Computed values

We ran HSE06 on a Zr_Al center in corundum (alumina) (charge -1, spin 1, about C3 symmetry, nucleus: O with 4 Al at 1.86 to 2.00 Å, 3.27 Å from the atom with the most spin, mean of 3 alike) and found that its ¹⁷O A_iso is -2.01 MHz, its axial component of the ¹⁷O hyperfine tensor, (A∥ − A_iso)/2 is -0.42 MHz, its electric quadrupole interaction constant eQV_zz/h of O-17 is 2.12 MHz, its EFG asymmetry (V_xx − V_yy)/V_zz is 0.45, its Voronoi spin population of the atom is 0.010 electrons and its atomic p spin population ρ_p (PAW sphere) is 0.001 electrons.
We ran HSE06 on Ga on Si's site next to interstitial H in alpha-quartz SiO2 (P3221) (charge -1, spin 1/2, about C1 symmetry, nucleus: O with 1 Si at 1.58 Å and 1 Ga at 1.84 Å, 1.84 Å from the atom with the most spin) (remark: this charge is never the stable one) and found that its ¹⁷O A_iso is -62.9 MHz, its axial component of the ¹⁷O hyperfine tensor, (A∥ − A_iso)/2 is -13.1 MHz, its electric quadrupole interaction constant eQV_zz/h of O-17 is -3.60 MHz, its EFG asymmetry (V_xx − V_yy)/V_zz is 0.87, its Voronoi spin population of the atom is 0.081 electrons and its integrated s spin density inside the atomic PAW sphere is 0.007 electrons.
When a B_Hf center in monoclinic hafnium oxide (P21/c) (charge +1, spin 1, about C1 symmetry, nucleus: O with 3 Hf at 2.11 to 2.24 Å and 1 O at 2.19 Å, 3.84 Å from the atom with the most spin) is calculated with PBEsol on HSE06 geometries (remark: a lower, rearranged state exists), the ¹⁷O A_iso is -10.6 MHz, the axial component of the ¹⁷O hyperfine tensor, (A∥ − A_iso)/2 is -41.1 MHz, the electric quadrupole interaction constant eQV_zz/h of O-17 is -7.84 MHz and the Voronoi spin population of the atom is 0.543 electrons.